When a neutral hydrogen interstitial (H_i) in calcium ruthenium oxide CaRuO4 [I41/amd] (simulation box of 48 atoms) is calculated with N12, the net spin moment of the cell is 0.999 μB and the largest spin moment on one atom is 0.959 μB. When arsenic at the carbon position (AsC) (site 2 of 2) in K2HN3C3O3 [Cmcm] (1 out of 6) is calculated with SCAN+rVV10, the net spin moment of the cell is 1 μB and the largest spin moment on one atom is 0.220 μB. We ran DFT (LDA) on tin at the aluminum position (SnAl) in copper zinc aluminum telluride CuZn2AlTe4 [I-42m] (1 out of 5) (remark: doubtful: the k-mesh, or the interpolation on it, may be too coarse) and found that its net spin moment of the cell is 0.227 μB and its largest spin moment on one atom is 0.038 μB. We ran HISS on iron at the tungsten position (FeW) in tungsten molybdenum selenide WMoSe4 [P-6m2] (1 out of 4) and found that its net spin moment of the cell is 2 μB and its largest spin moment on one atom is 3.266 μB.